Simulation summary

Sn(100)/YF3(010) interface; r²SCAN+rVV10 (remark: this method failed a lab check: a work of adhesion's change between two substrates); interface separation energy: 0.290 J m-2; work of adhesion W_ad (at most 2γ_metal): 0.290 J m-2; Young's contact angle: 121 deg
ZnTiN2 (space group P3m1); DFT-r2SCAN; ΔH_f: -1.02 eV atom⁻¹